First-principles data

C8H7NO4 (space group P2_1/c) / r2SCAN+rVV10 / average volume per atom 9.6 Å3/atom
TiCs2P4O13 (space group P-1) / r²SCAN / O 2p PDOS per atom integrated over occupied states 5.0 / barycentre of the filled part of the O 2p band referenced to the valence band edge Ev -2.80 eV
Ba2RhAg (space group P21/m) / r²SCAN / real part of the dielectric function at 633 nm 2.1 / imaginary part of the dielectric function at 633 nm 17
MnHg2Rb3Cl9 (space group P-3m1) / r2SCAN+U+rVV10 / computed Eg 0.48 eV
SnZnTi (space group Cmmm) / r²SCAN / single-crystal elastic constant C11 185 GPa / single-crystal elastic constant C12 63.5 GPa / single-crystal elastic constant C13 81.0 GPa / single-crystal elastic constant C22 130 GPa / single-crystal elastic constant C23 74.3 GPa / single-crystal elastic constant C33 175 GPa
Ta3NbMo8 (space group Immm) / r²SCAN / spectral reflectance R(λ) at 450 nm 60 % / spectral reflectance R(λ) at 550 nm 55 % / spectral reflectance R(λ) at 633 nm 57 % / spectral reflectance R(λ) at 650 nm 58 %
C6H15BrN3NaO3 (space group P31c) / r2SCAN+rVV10 / hydrostatic pressure coefficient of the energy gap 110 meV/GPa / computed V(dE_g/dV) -2.53 eV / computed volume deformation potential of the minimum direct band gap -2.62 eV / K 23.1 GPa
Sr3P4O13 (space group P-1) / r2SCAN with spin–orbit coupling / magnitude of the valence-band spin splitting 0.00 meV / spin-splitting parameter α of the valence band 0.00 eV Å / conduction band spin-splitting energy 0.00 meV / conduction-band spin-splitting coefficient α 0.00 eV Å